{"compound": "uncoated RuAl(110) substrate", "system": "ordered monolayer of the carboxylic acid C12H22O2 (R-COOH → RCOO* + ½ H2, R = undec-10-enyl)", "method": "BEEF-vdW on rev-vdW-DF2 geometries", "remark": "not checked against measurements; r2SCAN+rVV10's magnetism here may be an artefact; a small difference, which magnifies errors", "reaction energy per added molecule (on going from 3.19 to 3.99 per nm², negative if favourable) [eV]": -2.5, "reaction energy per added molecule (on going from 3.99 to 5.32 per nm², negative if favourable) [eV]": -1.2}
{"compound": "reactant complex of the gas-phase oxidative addition Ir(Me-amd)(CO)2 + SiH2Cl2 → Ir(Me-amd)(SiH2Cl)Cl(CO)2", "system": "singlet; Me-amd: N,N'-dimethylacetamidinate", "method": "r²SCAN-D4//ωB97X-D3(BJ)", "remark": "not checked against measurements", "enthalpy at 298 K relative to the separated reactants [kJ/mol]": -21.7}
{"compound": "β-Si3N4", "space_group": "P63/m", "system": "Sc on Si's site, charge 0, spin 1/2, about Cs symmetry, nucleus: Si with 4 N at 1.66 to 1.77 Å, 3.61 Å from the atom with the most spin, mean of 2 alike", "method": "HSE06", "net spin on the atom (in its Voronoi cell) [electrons]": 0.000, "net p spin on the atom (in its PAW sphere) [electrons]": -0.001, "net d spin on the atom (in its PAW sphere) [electrons]": 0.001}
{"compound": "monoclinic ZrO2(-111) hydroxylated to 4.5 bridged OH groups/nm²", "system": "surface Zr atom (bonded to 6 O, and to S of the adsorbate; 1.6 Å below the adsorbate-free surface's top heavy atom) beside intact adsorbed HexSH, coverage 0.75 per nm²", "method": "r²SCAN ΔSCF on r²SCAN+rVV10 geometries", "remark": "its lab check passed, but had no case like this; at best metastable, as a reacted form is lower; less sure for a transition metal in a compound", "core-level Zr 3d5/2 binding-energy shift (relative to the substrate's own line) [eV]": -0.29, "initial-state part of the Zr 3d5/2 shift (relative to the substrate's own line) [eV]": -0.33, "final-state (screening) part of the Zr 3d5/2 shift (relative to the substrate's own line) [eV]": 0.04}
{"compound": "(Al, V) co-doped monoclinic ZrO2 (P21/c) with 6.25% Al and 6.25% V on the cation sites", "system": "stress-free, one quasi-random Zr28Al2V2O64 cell", "method": "r²SCAN+rVV10", "mean bond length of V [Å]": 1.809}
{"compound": "aqueous HF + H3O⁺ etch step on an oxidized Ti nitride surface (cluster Ti(OH)3-NH2, Ti-N bond broken)", "system": "3 further explicit waters, etchant at 1 mol/L, its parts already together, an alternative to the lowest path found, a path on which the metal first binds the new group", "method": "LC-ωPBE-D3(BJ)/SMD//B3LYP-D4", "remark": "this method missed its lab check; the metal has fewer neighbors than in many solids, so may react far more easily than its film; the metal may hold too few waters; ωB97M-V's barriers on metals are below measured ones", "Gibbs energy barrier at 25 °C (largest rise from the reactants or any minimum reached first) [kJ/mol]": 43.1}
{"compound": "gaseous AsF2Br", "system": "name: bromodifluoroarsine", "method": "binary-encounter-Bethe (BEB) theory on G0W0 levels//ωB97X-D3(BJ)", "remark": "not checked against measurements", "electron-impact ionization rate coefficient (Maxwellian electrons, kT = 2 eV) [m³/s]": 1.5e-16, "electron-impact ionization rate coefficient (Maxwellian electrons, kT = 3 eV) [m³/s]": 1.5e-15, "electron-impact ionization rate coefficient (Maxwellian electrons, kT = 5 eV) [m³/s]": 1.1e-14, "electron-impact ionization rate coefficient (Maxwellian electrons, kT = 10 eV) [m³/s]": 6e-14}
{"compound": "ZrSiO4", "space_group": "No. 141", "system": "V_{O}–N_{O} pair, charge -1, atom: N with 1 Si at 1.67 Å and 2 Zr at 2.04 to 2.12 Å, part of the defect", "method": "r²SCAN", "Bader charge of N (ground state) [e]": -1.89}
{"compound": "CH4 adsorbed on chlorinated α-Al2O3(0001) bearing 5.1 terminal Cl and 5.1 bridging OH per nm²", "system": "coverage 0.73 per nm², intact", "method": "r²SCAN+rVV10", "shortest nonbonded distance from adsorbate H to surface Cl [Å]": 3.19, "largest change in C-H bond length on adsorption [Å]": 0.001}
{"compound": "HfO2/SiO2 on Si(001)", "system": "Si atom (bonded to 3 O at 1.61 to 1.70 Å and 1 Si at 2.38 Å; 1.1 Å from the defect's centre; 1.2 Å into the amorphous SiO2 from the SiO2/HfO2 interface nearest the channel's upper face) at an O vacancy (charge 0; 1.6 Å into the amorphous SiO2 from the SiO2/HfO2 interface nearest the channel's upper face) in a stack", "method": "r²SCAN ΔSCF on HSE06 geometries", "remark": "atoms' shifts narrowly missed their lab check; one small model of the interface; a final state kept from drawing electrons into an empty level; the frozen core made Si's shifts 12% too large in test molecules", "core-level Si 2p binding-energy shift (relative to the same atom without the defect) [eV]": -0.43}
{"compound": "clean (110) surface of tungsten", "system": "surface W atom (bonded to 10 W, and to Cl of the adsorbate; level with the adsorbate-free surface's top heavy atom; one of 6 alike) beside the adsorbed product of the step TiCl3* → TiCl2* + Cl* (earlier: TiCl4 dissociates at its bond to Cl), coverage 0.88 per nm²", "method": "r²SCAN+rVV10", "remark": "the product may have lower forms", "shortest bond length W-W [Å]": 2.68, "longest bond length W-W [Å]": 3.18, "bond length W-Cl (to the adsorbate) [Å]": 2.59}
{"compound": "the gas-phase protolysis Sn(CH3)4 + CH3CH2OH → Sn(CH3CH2O)(CH3)3 + CH4", "method": "transition-state theory with Eckart tunneling on ωB97M-V//ωB97X-D3(BJ)", "remark": "this method missed its lab check on rates", "log10 of the rate constant in cm³ molecule⁻¹ s⁻¹ (100 °C, high-pressure limit)": -32.6, "log10 of the rate constant in cm³ molecule⁻¹ s⁻¹ (200 °C, high-pressure limit)": -28.7, "log10 of the rate constant in cm³ molecule⁻¹ s⁻¹ (300 °C, high-pressure limit)": -26.2, "log10 of the rate constant in cm³ molecule⁻¹ s⁻¹ (400 °C, high-pressure limit)": -24.3}
{"compound": "adsorbed Al(CH3)2Cl on RhAl(110) (mixed Al/Rh termination, PF3 precoverage 3.0 nm⁻²)", "system": "1.01 nm² cell", "method": "optB88-vdW//rev-vdW-DF2", "remark": "the same calculation in rev-vdW-DF2 missed its lab check on clean surfaces", "adsorption energy (negative if bound) [eV]": -1.40, "change in adsorption energy from the clean surface (positive if weaker) [eV]": 0.17}
{"compound": "AuAl2", "space_group": "No. 225", "system": "Y_{Al} defect, rich limits set by the pure elements or spontaneous vacancies, ignoring other compounds", "method": "PBEsol on r²SCAN geometries", "remark": "not checked against measurements; may not be converged with the cell's size", "solution energy (Au-rich, Y from bulk Y) [eV]": -0.17, "solution energy (Al-rich, Y from bulk Y) [eV]": 0.50}
{"compound": "an O vacancy in amorphous InGaZnO4 of low density (5.53 g/cm³)", "system": "168-atom sample no. 3", "method": "HSE06 + transition-state theory with r²SCAN prefactors", "remark": "a learned potential made the glass; not checked against measurements; corrected for the glass's own relaxation", "log10 of the defect's diffusivity in cm²/s (charge +2, at 100 °C)": -17.7, "log10 of the defect's diffusivity in cm²/s (charge +2, at 200 °C)": -14.3, "log10 of the defect's diffusivity in cm²/s (charge +2, at 300 °C)": -12.1, "log10 of the defect's diffusivity in cm²/s (charge +2, at 400 °C)": -10.6}
{"compound": "hydroxylated h-La2O3(0001) slab carrying 10.0 OH groups per nm²", "system": "band of the bend of OH bonded to Hf and two La (the highest in wavenumber of 3 such; one mode per cell) at the reacting site after the step O-H* + HfCl4 → O-HfCl3* + HCl, 1.2 nm² cell", "method": "PBEsol", "remark": "not checked against measurements; one of several forms of this termination; the product may have lower forms; rough, from few k-points", "infrared intensity (per cell, summed over both in-plane directions) [km/mol]": 280}
{"compound": "TiSi2", "space_group": "No. 63", "system": "C49 structure, axes a < c < b, in shear on (010) along [001], other stresses relaxed", "method": "PBEsol", "remark": "not checked against measurements", "engineering shear strain at the peak stress [%]": 18.5}
{"compound": "wurtzite GaN", "space_group": "P63mc", "system": "Cd on Ga's site next to interstitial Be, charge +1, C1 but nearly Cs symmetry, local vibrational mode: the highest of 7, mainly a stretch of N-Be", "method": "HSE06 at r²SCAN's lattice", "harmonic wavenumber [cm-1]": 967}
{"compound": "bare Pd(111) following fluorine adsorption, 1.3 × 10¹⁴ cm⁻² F added", "system": "reaction F(g) → F(surface), 0.79 nm² cell", "method": "rev-vdW-DF2//r²SCAN+rVV10", "remark": "r2SCAN+rVV10 missed its lab check; its electronic state is in doubt; r2SCAN+rVV10's magnetism here may be an artefact", "mean reaction energy (from zero up to this coverage) [eV]": -3.34}
{"compound": "perovskite SrZrO3 with 1 Sr substituting for Zr and 1 O vacancy per 8 formula units", "system": "lowest arrangement found, stress-free, space group P1", "method": "r²SCAN+rVV10", "remark": "not checked against measurements", "share of O in the valence band edge": 0.89, "share of Sr in the valence band edge": 0.06, "share of Sr in the conduction band edge": 0.49, "share of O in the conduction band edge": 0.28, "share of Zr in the conduction band edge": 0.23}
{"compound": "gas-phase reaction between RhH(CO)4 and atomic O yielding Rh(CO)4 and OH by abstraction", "method": "transition-state theory with Eckart tunneling on PBE0-D3(BJ)//ωB97X-D3(BJ)", "remark": "not checked against measurements; a lower saddle may exist; overstated, as the saddle lies below the reactants", "log10 of the rate constant in cm³ molecule⁻¹ s⁻¹ (100 °C, high-pressure limit)": -10.2, "log10 of the rate constant in cm³ molecule⁻¹ s⁻¹ (200 °C, high-pressure limit)": -10.4, "log10 of the rate constant in cm³ molecule⁻¹ s⁻¹ (300 °C, high-pressure limit)": -10.5, "log10 of the rate constant in cm³ molecule⁻¹ s⁻¹ (400 °C, high-pressure limit)": -10.5}
{"compound": "reaction Ti(CH3CH(CH3)O)4(g) + 5 AlH(CH3)2(g) → TiAl(s) + 4 Al(CH3CH(CH3)O)(CH3)2(g) + 3/2 H2(g) + 2 CH4(g)", "method": "ωB97M(2) with measured sublimation enthalpies and rev-vdW-DF2's formation energy of the solid", "remark": "the same calculation in ωB97M-V missed its lab check", "reaction enthalpy at 298 K [eV]": -3.78}
{"compound": "TS2 for Si–N bond cleavage of Si(NHSiH3)(NH2)2–NH2 by H3PO4/H3O⁺ in water, a cluster model of Si₃N₄", "system": "3 further explicit waters, etchant at 1 mol/L, its parts already together, associative path; at this point: Si-N breaks", "method": "B3LYP-D4/C-PCM", "Si-N distance (bond to the leaving group) [Å]": 2.930, "magnitude of the imaginary frequency [cm-1]": 96}
{"compound": "zinc-blende GaAs", "space_group": "No. 216", "system": "V_{Ga}–Be_{Ga} pair, net spin 0 μB at charge 0 and 1 μB at charge -1, in a metastable form at charge -1", "method": "r²SCAN", "remark": "the same atoms are lower as another defect; the spin is unsure; may be a broken-symmetry spin state; this method missed its lab check", "transition level above valence band (0/-1) [eV]": 0.20, "transition level below conduction band (0/-1) [eV]": 0.76}
{"compound": "unsupported (100) film of bct (P42/mnm) ZnO, 6 cation layers thick", "system": "indexed on a 5.5 × 5.5 × 3.3 Å cell, 2×1 cell, with 2 H2O taken up on each face per 36 Å² cell", "method": "one-shot HSE06 on r²SCAN+rVV10 orbitals and geometries", "remark": "not checked against measurements", "energy relative to the bulk wurtzite (P63mc) phase and free H2O at 0 K [meV per cation]": 26.7, "energy of the crystal that it was cut from relative to the bulk wurtzite (P63mc) phase [meV per cation]": 50.7}
{"compound": "HCOO(ads) on O-precovered Ru(10-15) with an O areal density of 8.9 × 10^14 cm⁻²", "system": "1.35 nm² cell", "method": "rev-vdW-DF2", "remark": "the search may have missed a lower arrangement of the layer", "net Bader charge on the adsorbate [e]": -0.44, "work function change on adsorption [eV]": -0.21, "highest harmonic wavenumber of the adsorbate [cm-1]": 2964}
{"compound": "ZnSe (F-43m) with Cl on 3.12% of the Se sites (6.9×10²⁰ cm⁻³)", "system": "periodic array of neutral dopants, at the undoped r2SCAN lattice, no spin-orbit coupling", "method": "r²SCAN", "remark": "the same calculation in HSE06 missed its lab check; the sampled k-points may miss some valleys", "Fermi level above the valence band edge [eV]": 2.952, "rise of the absorption edge [eV]": 1.224, "optical effective mass of the electrons [m_e]": 0.401, "unscreened plasma energy [eV]": 1.54}
{"compound": "wurtzite CdSe", "space_group": "No. 186", "system": "Mn_{i} defect, with the pure elements as reservoirs", "method": "rev-vdW-DF2 with HSE06 band edges", "remark": "a lower state may be missing; not checked against measurements", "formation energy with Fermi level in mid gap [eV]": 0.73, "most stable charge with Fermi level in mid gap [e]": 2}
{"compound": "Zn on Si's site near the interface of amorphous SiO2 on amorphous InGaZnO4", "system": "2.1 Å into the amorphous SiO2 from interface 2, at a site bonded to 4 O", "method": "HISS", "remark": "one site in one model; one charge is only metastable; includes a wider rearrangement of the stack; involves a charge at which the stack's own anions bond to each other; not converged with the cell's size; the same calculation in HSE06 missed its lab check", "transition level above valence band of amorphous InGaZnO4 (+1/0) [eV]": -0.48}
{"compound": "amorphous In-Ga-Zn oxide (In:Ga:Zn = 1:3:2)", "system": "O atom (bonded to 3 Ga; 2.18 Å from the defect) at interstitial H (charge -1; as a hydroxyl; nearest metals Ga at 2.4 Å, Zn at 2.4 Å, In at 2.7 Å, Ga at 3.0 Å and Ga at 3.0 Å)", "method": "r²SCAN", "remark": "not checked against measurements; a learned potential made the glass; metals trap two of the electrons, and in HSE06 such forms are almost never as stable as charge +1; without the cell's charged background, about 0.2 eV higher per unit of positive charge; with the core hole its sign may differ", "initial-state O 1s binding-energy shift (relative to its element's mean in the defect-free film) [eV]": 0.85, "initial-state O 1s binding-energy shift (relative to the same atom without the defect) [eV]": 0.22}
{"compound": "amorphous gallium-zinc oxide (1:1 Ga:Zn)", "system": "O atom (neighbours Ga at 1.87 Å (which has 5 O), Zn at 1.93 Å (4 O), Zn at 2.00 Å (3 O); 3.2 Å from the defect) at an O vacancy (charge 0; the missing O was bonded to 1 Ga and 3 Zn; nearest metals Zn at 1.6 Å, Zn at 1.6 Å, Zn at 1.9 Å, Ga at 2.2 Å and Ga at 3.2 Å)", "method": "r²SCAN", "remark": "not checked against measurements; a learned potential made the glass; with the core hole its sign may differ", "initial-state O 1s binding-energy shift (relative to its element's mean in the defect-free film) [eV]": -0.22, "initial-state O 1s binding-energy shift (relative to the same atom without the defect) [eV]": -0.38}
{"compound": "single neon atom on a suspended single-layer 1H-WSe2 membrane with one selenium atom missing from its upper side", "method": "rev-vdW-DF2 on r²SCAN+rVV10 geometries", "remark": "r2SCAN+rVV10 missed its lab check on the few such cases measured; new bonds form within the sheet", "energy relative to the free gas (in its well within the opening) [eV]": 2.85}